Calculated properties

According to PBEsol+DMFT, HfZr2Rh (P4/mmm) has a largest screened d-shell local moment in the paramagnetic phase of 0.073 Bohr magnetons, a maximum short-time (τ = 0) d-shell moment of 1.226 Bohr magnetons and a QP mass enhancement of 1.024.
According to PBEsol+DMFT, tetragonal VNb2CN2 (I4/mmm) (on the lattice of TiNb2CN2) has a largest screened d-shell local moment in the paramagnetic phase of 0.485 Bohr magnetons, a maximum short-time (τ = 0) d-shell moment of 1.849 Bohr magnetons and a QP mass enhancement of 1.395.
At the PBEsol+DMFT level, tetragonal Rb2MnCl4Br2 (I4/mmm) shows a largest screened d-shell local moment in the paramagnetic phase of 3.303 Bohr magnetons and a maximum short-time (τ = 0) d-shell moment of 3.510 Bohr magnetons.
At the PBEsol+DMFT level, stannite copper manganese tin sulfide (I-42m) shows a largest screened d-shell local moment in the paramagnetic phase of 4.461 Bohr magnetons and a maximum short-time (τ = 0) d-shell moment of 4.508 Bohr magnetons.
According to PBEsol+DMFT, ferroelectric lithium niobate (-1% biaxial strain in the (11-20) plane) has a largest screened d-shell local moment in the paramagnetic phase of 0.034 Bohr magnetons and a maximum short-time (τ = 0) d-shell moment of 1.360 Bohr magnetons.
At the PBEsol+DMFT level, rhombohedral V2GaN (R-3m) shows a largest screened d-shell local moment in the paramagnetic phase of 0.306 Bohr magnetons, a maximum short-time (τ = 0) d-shell moment of 1.850 Bohr magnetons and a QP mass enhancement of 1.378.
According to PBEsol+DMFT, tetragonal CaYNi2 (P4/mmm) (on the lattice of CaYPt2) has a largest screened d-shell local moment in the paramagnetic phase of 0.076 Bohr magnetons, a maximum short-time (τ = 0) d-shell moment of 0.952 Bohr magnetons and a QP mass enhancement of 1.212.
According to PBEsol+DMFT, TiSi3C4 (P3m1) (at 2.5 GPa) has a largest screened d-shell local moment in the paramagnetic phase of 0.037 Bohr magnetons and a maximum short-time (τ = 0) d-shell moment of 1.470 Bohr magnetons.